Computed values

Compound & Space group & Case & Method & Remark & Result \\
\hline
Zr₅Pb₃O & P6₃/mcm & - & LAK & - & average DOS within approximately ±0.4 eV of the Fermi level 0.501 states/eV per atom \\
Na₄InRh₃Se₈ & R-3m & - & rev-vdW-DF2 & doubtful: it includes the strain energy of another functional's geometry & mixing enthalpy with respect to R-3m NaRhSe₂ and R-3m NaInSe₂ 13.65 meV per atom \\
Zr₆V₅BiC₂ & R3m & long dopant–dopant distance & TM & doubtful: it includes the strain energy of another functional's geometry & E_int of the pair (< 0 for attraction) 0.370 eV \\
Cr₂AsPS₈ & Cm & - & DFT (LDA) & - & magnetization M 0.49 μB/atom \\
(10-10) CsNiI₃ surface & P6₃/mmc & 13.7-Å-thick slab & PET-OMat-S+D3(BJ) (machine-learned potential) & not the ground state & γ_surf 0.18 J/m2 \\
(1 0 0) TaNb₂Si₂ surface & P4/mbm & 10.0-Å-thick slab & hybrid DFT (HSE06) & - & average DOS within approximately ±0.2 eV of the Fermi level 0.403 states/eV per atom \\
(1 0 0) Ba₂Y₂Bi₂S surface & I4/mmm & 10.3-Å-thick slab & DFT (r2SCAN) & - & computed bandgap 0.00 eV \\
Sc4PdNi3 & R-3m & (10-10) surface, 6.5 Å film & DFT (LDA) & - & average DOS within approximately ±0.2 eV of the Fermi level 0.813 states/eV per atom \\
Ni2AgIn2 & P-3m1 & (11-20) surface, 8.6 Å film & DFT (r2SCAN) & - & work function 4.49 eV \\
KCuS & P6₃/mmc & Ag-on-K substitution, 1-in-8 replacement & DFT (LDA) & - & computed HOMO-LUMO gap 0.087 eV \\
(0 0 1) MgTaGe surface & P4/nmm & 14.0-Å-thick slab & hybrid DFT (HSE06) & - & work function 4.08 eV \\
La₂Pt₃GaSi₄ & P-4m2 & neutral Si vacancy (site 1 of 3), 30-atom supercell, referenced to the pure elements & hybrid DFT (HSE06) & doubtful: it includes the strain energy of another functional's geometry & defect formation enthalpy ΔHf 2.13 eV \\
LiPbBr₃ & P2₁/m & Na-on-Li substitution, 1-in-6 replacement & hybrid DFT (HSE06) & doubtful: it includes the strain energy of another functional's geometry & substitution energy 0.10 eV \\
(1 1 0) Hf₅Zn surface & P4/mmm & 8.9-Å-thick slab & r²SCAN-L & doubtful: it includes the strain energy of another functional's geometry & γ_surf 1.77 J/m2 \\
Mn₅Si & P-62m & neutral Si-on-Mn antisite defect (next to 10 Mn and 2 Si), 36-atom simulation cell & DFT-PBEsol & - & average DOS within approximately ±0.4 eV of the Fermi level 1.063 states/eV per atom \\
L12 Ni₃Al & - & Au-on-Ni substitution, 1-in-24 replacement & hybrid DFT (HSE06) & - & average DOS within approximately ±0.4 eV of the Fermi level 0.238 states/eV per atom; DOS spin polarization near EF 8.97 %; total spin magnetic moment of the cell 10.08 μ_B; max. atomic spin moment ms 0.639 μ_B \\